crystal; space group; functional; remark; energy of mixing from ScSb3Se4Te2 and ScSb3Se4S2 in the Pm structure [meV/atom]
ScSb₃Se₄TeS; Pm, #6; r2SCANh; doubtful: it includes the strain energy of another functional's geometry; 24.61